RbMnSe2 (I-4m2); LDA; density of states within about 0.2 eV of the Fermi level 0.429 states/eV per atom; mean Fermi velocity 3.259 10⁵ m/s; spin polarisation near the Fermi level 100 %; largest spin moment on one atom 4.018 μB
PdAu7 (Fm-3m); optB86b-vdW; density of states within about 0.2 eV of the Fermi level 0.315 states/eV per atom
hexagonal AsC2SiTi4 (P-6m2); rev-vdW-DF2; density of states within about 0.2 eV of the Fermi level 0.466 states/eV per atom
trigonal C2Hf3Sn2Zr (P3m1); PBEsol; density of states within about 0.2 eV of the Fermi level 0.370 states/eV per atom; shear modulus (Hill average) 95.73 GPa; Young's modulus (Hill average) 235.8 GPa; elastic constant C11 258.9 GPa; elastic constant C12 67.28 GPa; elastic constant C13 100.8 GPa
TiNbAu (P4/nmm), +2.4% uniaxial strain along [100]; LDA; density of states within about 0.2 eV of the Fermi level 0.930 states/eV per atom
tetragonal MgPt2SrZr (I-4m2); r2SCAN+rVV10; density of states within about 0.2 eV of the Fermi level 0.725 states/eV per atom
Y2PtCu (P4/mmm); LDA; density of states within about 0.2 eV of the Fermi level 0.648 states/eV per atom; mean Fermi velocity 5.768 10⁵ m/s
ZrNb4 (R-3m); PBEsol; density of states within about 0.2 eV of the Fermi level 1.508 states/eV per atom
TiNbNi2Zn2 (P-3m1); optB88-vdW; density of states within about 0.2 eV of the Fermi level 0.462 states/eV per atom
tetragonal Hf2MoSb (P4/mmm); WC; density of states within about 0.2 eV of the Fermi level 0.703 states/eV per atom; mean Fermi velocity 4.188 10⁵ m/s
monoclinic AlCd4InSi2Sr2 (C2), using the Sr2Zn4AlInSi2 cell parameters; HSE12; density of states within about 0.2 eV of the Fermi level 0.170 states/eV per atom
orthorhombic NbW3 (Immm), external pressure of 8 GPa; BLYP; density of states within about 0.2 eV of the Fermi level 0.417 states/eV per atom; mean Fermi velocity 7.671 10⁵ m/s
tetragonal BaGeSi2Zn (I-4m2); rev-vdW-DF2; density of states within about 0.2 eV of the Fermi level 0.361 states/eV per atom
rhombohedral C2Ge2Si5Sn (R3m); PBEsol; density of states within about 0.2 eV of the Fermi level 0.271 states/eV per atom
trigonal Ag2Au2BaCa (P-3m1), external pressure of 4 GPa; HSE06; density of states within about 0.2 eV of the Fermi level 0.273 states/eV per atom
hexagonal NTa (P-62m); HISS+SOC; density of states within about 0.2 eV of the Fermi level 0.060 states/eV per atom